Crystal & Symmetry & Method & Volume [Å³ per atom] \\
\hline
BaCaGa & P-1 & BEEF-vdW & 36.5 \\